First-principles data

| Compound | System | Method | Remark | Peak recoil kinetic energy of any single B atom in the slab [eV] | Peak recoil kinetic energy of any single N atom in the slab [eV] |
|---|---|---|---|---|---|
| isolated h-BN monolayer | one impact of a neutral 5 eV O atom, incident along the normal, aimed at a point 0.1 Å from the highest B atom, on a line that passes 0.10 Å from B at the top and 1.38 Å from N at the top, slab at 0 K | r2SCAN molecular dynamics | the total energy wasn't well conserved; one trajectory, not a mean | 2.07 | 0.66 |